formula	space group	case	lab value	theory	remark	result
Sn2Si4GeC	Pm	at p = 6 GPa	-	HSE06	-	N(E) within ~0.2 eV of EF 0.039 states/eV per atom
Mg4IrPtAl2	P-6m2	-2% equibiaxial strain in (0001)	-	HSE06	doubtful	N(E) within ~0.2 eV of EF 0.291 states/eV per atom
Hf3Rh	Cmcm	-	-	r2SCAN	-	N(E) within ~0.2 eV of EF 0.876 states/eV per atom; GH 36.21 GPa; isotropic Young's modulus in the Voigt–Reuss–Hill (VRH) scheme 99.70 GPa; Poisson's ratio from the Hill-averaged bulk and shear moduli 0.377; vL (polycrystal) 3.700 km s⁻¹; S-wave velocity of the polycrystalline material 1.646 km s⁻¹
Ba2Pt4GeSb3	P-4m2	+2.4% equibiaxial strain in (110)	-	vdW-DF-cx	doubtful	N(E) within ~0.2 eV of EF 0.608 states/eV per atom
TiSnS2Se2	P-3m1	-	-	r²SCAN+rVV10	-	N(E) within ~0.2 eV of EF 0.094 states/eV per atom
Sc4ZrLi5	P4/mmm	-	-	r2SCAN	-	N(E) within ~0.2 eV of EF 1.185 states/eV per atom; GH 20.66 GPa; isotropic Young's modulus in the Voigt–Reuss–Hill (VRH) scheme 52.95 GPa; elastic tensor component C11 57.27 GPa; elastic tensor component C12 32.02 GPa; elastic tensor component C13 32.78 GPa
BeCu3Te4	P-43m	-	-	PBEsol	-	N(E) within ~0.2 eV of EF 0.581 states/eV per atom
Ba2FeTaO6	P4/mmm	+1.6% biaxial strain in the (001) plane, other dimensions held	-	GAM	not the ground state	N(E) within ~0.2 eV of EF 0.180 states/eV per atom; spin polarization P close to the Fermi level -71.88 %; maximum atom-resolved spin moment 3.873 μ_B; strain-induced change in total energy 6.680 meV per atom; mean in-plane stress (negative in compression) 5.061 GPa
MgGa6Al	P4/mmm	at p = 5 GPa	-	HSE06	doubtful: the k-mesh, or the interpolation on it, may be too coarse	N(E) within ~0.2 eV of EF 0.301 states/eV per atom
Hf4VC2N3	I4mm	-	-	PBEsol	-	N(E) within ~0.2 eV of EF 0.409 states/eV per atom
Nb3WAl2C2	P3m1	-	-	HSE06	-	N(E) within ~0.2 eV of EF 0.290 states/eV per atom; GH 129.2 GPa; isotropic Young's modulus in the Voigt–Reuss–Hill (VRH) scheme 318.6 GPa; elastic tensor component C11 351.6 GPa; elastic tensor component C12 88.89 GPa; elastic tensor component C13 148.4 GPa
MgZrZn	P4/nmm	+4.5% shear strain between [100] and [001]	-	HSE06	-	N(E) within ~0.2 eV of EF 0.498 states/eV per atom; strain-induced change in total energy 8.654 meV per atom; shear stress 3.065 GPa
cubic nickel(II) oxide	-	+0.8% equibiaxial strain in (001)	unstrained NiO (rock salt, Fm-3m): ordered moment = 2 μB (for Ni)	LDA	not the ground state	N(E) within ~0.2 eV of EF 0.903 states/eV per atom; average electron speed at the Fermi level 4.225 10⁵ m/s; maximum atom-resolved spin moment 0.000 μ_B
D019 MoCo3	P63/mmc	[1-100] axis strained uniaxially by -1%	-	PBEsol	-	N(E) within ~0.2 eV of EF 0.840 states/eV per atom; spin polarization P close to the Fermi level 1.01 %; maximum atom-resolved spin moment 0.315 μ_B; strain-induced change in total energy 1.464 meV per atom; uniaxial stress σ (positive in tension) -4.155 GPa
Cu2ZnSi2	C2/m	-	-	LDA	-	N(E) within ~0.2 eV of EF 0.282 states/eV per atom
HfZr2O	C2	at p = 3 GPa	-	optB88-vdW	-	N(E) within ~0.2 eV of EF 0.660 states/eV per atom
YGe2	Cmcm	cell parameters taken from YSi2	-	LDA	-	N(E) within ~0.2 eV of EF 0.431 states/eV per atom
CoNiSi2	Pmc21	-	-	PBEsol	-	N(E) within ~0.2 eV of EF 0.337 states/eV per atom
CrIr2Te4	C2/m	-	-	v2-sregTM	-	N(E) within ~0.2 eV of EF 0.400 states/eV per atom; spin polarization P close to the Fermi level 60.43 %; maximum atom-resolved spin moment 3.398 μ_B
PbNbF6	Fm-3m	-	-	MS2	doubtful: the average over energy may be far from the value at the Fermi level itself, and can even change the other way	N(E) within ~0.2 eV of EF 1.863 states/eV per atom
Ti3Mo2Al	P4/mmm	-	-	PBEsol	-	N(E) within ~0.2 eV of EF 1.014 states/eV per atom
RuPtAg2Al4	P4mm	-	-	LDA	-	N(E) within ~0.2 eV of EF 0.223 states/eV per atom
Ba2NiAl	R3m	-	-	HISS	-	N(E) within ~0.2 eV of EF 0.936 states/eV per atom; average electron speed at the Fermi level 3.268 10⁵ m/s
AuLi2	Immm	-	-	PBEsol	-	N(E) within ~0.2 eV of EF 0.277 states/eV per atom; average electron speed at the Fermi level 7.969 10⁵ m/s; GH 19.11 GPa; isotropic Young's modulus in the Voigt–Reuss–Hill (VRH) scheme 50.90 GPa; Poisson's ratio from the Hill-averaged bulk and shear moduli 0.332; vL (polycrystal) 3.106 km s⁻¹
Hg7Cu	I4/mmm	-	-	HSE06	-	N(E) within ~0.2 eV of EF 0.266 states/eV per atom
Mo4CrMn3	P4/mmm	-	-	AM05	-	N(E) within ~0.2 eV of EF 1.297 states/eV per atom; spin polarization P close to the Fermi level 46.80 %; maximum atom-resolved spin moment 1.702 μ_B
Ca3IrO6	Fm-3m	-	-	TPSS	-	N(E) within ~0.2 eV of EF 0.362 states/eV per atom; spin polarization P close to the Fermi level 13.68 %; maximum atom-resolved spin moment 1.284 μ_B
InSn3	I-42d	-	-	HSE06	doubtful: the k-mesh, or the interpolation on it, may be too coarse	N(E) within ~0.2 eV of EF 0.418 states/eV per atom
Ti2CoPd2Si4	P-3m1	cell parameters taken from Ti2CoNi2Si4	-	WC	-	N(E) within ~0.2 eV of EF 0.543 states/eV per atom
PbInAsSe	R3m	cell parameters taken from CdInAsSe	-	PBEsol	-	N(E) within ~0.2 eV of EF 0.256 states/eV per atom; average electron speed at the Fermi level 4.016 10⁵ m/s
Ge3Sn4C3	R3m	-	-	BEEF-vdW	-	N(E) within ~0.2 eV of EF 0.329 states/eV per atom
CsCl-type cobalt monosilicide	-	-	-	r2SCAN	-	N(E) within ~0.2 eV of EF 0.455 states/eV per atom; average electron speed at the Fermi level 2.767 10⁵ m/s; spin polarization P close to the Fermi level -61.29 %; maximum atom-resolved spin moment 0.975 μ_B